DFT results

rVV10 predicts that HfPt2Se8Sn (P2/m) (-2.4% uniaxial strain along [100]) has a volume per atom of 24 A^3/atom.
DFT-PBEsol predicts that PdNiAuIn (Pmmm) has a lowest optical phonon frequency at Γ (imaginary shown as negative) of 91.43 cm⁻¹.
r²SCAN+D3(BJ) predicts that ordered HfSe1.5Te0.5 (Cm) (at 4 GPa) has a N(E) within ~0.2 eV of EF of 0.070 states/eV per atom.
DFT-PBEsol predicts that Al7Ba2Mg (P-4m2) has a formation enthalpy of -0.2 eV atom⁻¹.